First-principles data

- InGaZnO4 in the amorphous phase, metal with a share of the trapped electrons at an O vacancy (charge 0): LAK ΔSCF on r²SCAN geometries (remark: not checked against measurements; a learned potential made the glass; some sites may ionize in a larger cell; some sites include a lasting rearrangement of the glass) avg. ΔBE(Ga 2p) (38 Ga sites, vs. mean Ga BE of the defect-free film) -0.43 eV, Ga 2p binding energy minus its mean value in the defect-free film (minimum over 38 Ga sites) -1.23 eV, Ga 2p core-level binding energy shift relative to the Ga average in the defect-free film (maximum over 38 sites where the atom is Ga) 0.36 eV, 1σ width of the Ga 2p core-level shift (CLS) distribution for the 38 sites where that species is Ga 0.34 eV, avg. ΔBE(Ga 2p) (30 sites bonded to 3 O, vs. mean Ga BE of the defect-free film) -0.48 eV, avg. ΔBE(Ga 2p) (7 sites bonded to 4 O, vs. mean Ga BE of the defect-free film) -0.23 eV